With r2SCAN, we obtain for Sn replacing Te (Sn_Te) in TlSe-type In₀.₅Ga₀.₅Te [I4/mcm, no. 140] (1 in 16) a length of lattice vector a of 8.417 Å, a lattice constant c of 6.850 Å, a mean distance between the dopant and its 2 nearest neighbours of 2.726 Å and a lattice volume change on a per-atom basis of -2.063 %.
With r2SCAN, we obtain for the (100) Ga₅NP₄ surface [Imm2, no. 44] (7.4 Å film) an ionization energy of 5.72 eV.
With PBEsol+DMFT, we obtain for PbNi₅As [P4/mmm, no. 123] a calculated E_gap of 0.00 eV.
With r²SCAN+SOC, we obtain for Mo substituting for Nb (site 1 of 2) in ZrNb2WN4 [P3m1] (1 in 8) (remark: doubtful: it includes the strain energy of another functional's geometry) a substitution energy of 1.85 eV.